DFT results

compound & symmetry & case & functional & theoretical band gap [eV] \\
\hline
Sr5MgIn4 & P4/mmm & (110) surface, 11.4 Å film & HSE12s & 0.00 \\
U$_{2}$SO$_{3}$Cl$_{4}$ & No. 160 & - & HSE06+D3(BJ) & 3.11 \\
FeNi2 & Cmcm & (001) surface, 8.7 Å film & HISS & 0.00 \\
LaY$_{2}$ScIn$_{4}$ & No. 166 & (10$\bar{1}$0) face, d$_{slab}$ = 7.6 Å & HSE & 0.00 \\